Calculated properties

At the r²SCAN+U and HSE06 level, BaEr2NiO5 (space group Immm, #71) shows an optical dielectric constant of 4.12, an ε_ionic of 16.3, a refr. index of 2.03, a linear birefringence of 0.031, a sub-gap reflectivity R of 0.115 and an α_e of 14.6 Å³ per formula unit.